DFT results

Compound & Space group & Case & Functional & Remark & Result \\
\hline
MoN & Pnma & V migration by the interstitial mechanism, axes b < c < a & r2SCAN & - & Bader charge of V (in the lowest state) 1.14 e; magnetic moment of V (in the lowest state) 0 μB; relaxation volume (in the lowest state) 15.2 Å³; shortest V-N distance (in the lowest state) 1.87 Å; shortest V-Mo distance (in the lowest state) 2.35 Å \\
reaction cyclo[CCHCHCHCH]* → CHCHCHCHC* on Al/Cu-terminated η2-CuAl(001) (axes b < c < a) & - & - & r2SCAN+rVV10//rev-vdW-DF2 & not checked against measurements & reaction energy (each species adsorbed separately) 1.04 eV \\
HfZrO$_4$ (hafnium zirconate) & Pc, #7 & (W$_\text{Hf}$ + H$_\text{i}$) complex, net magnetization 1 μB (q = 0), 2 μB (q = -1), metastable geometry for q = 0 & HSE06 & the host also self-traps holes; such energies were too low in their lab check & vertical emission energy if radiative (hole capture at charge -1) 2.84 eV; vertical photoionization energy (hole release from charge 0) 5.04 eV \\
OH/H-terminated Ge(100)-(2×1) (one of each per dimer, all OH on the same side of the dimer row) & - & surface O atom (bonded to H and Ge, and to In of the adsorbate; 1.1 Å below the adsorbate-free surface's top heavy atom) beside reacted InMe3 (split into C2H6In (on O) and CH3 (on Ge)), 0.78 nm⁻² coverage & HSE06 ΔSCF on r2SCAN+rVV10 geometries & its lab check passed, but had no case like this; other products may be lower & core-level O 1s binding energy (from the vacuum level of the adsorbate-free surface, calibrated to one measured line) 535.57 eV \\